Simulation summary

Sc3ZrCu2 (P4/mmm), +2.4% biaxial strain in the (001) plane
functional: LDA (VWN)
density of states within about 0.2 eV of the Fermi level: 0.962 states/eV per atom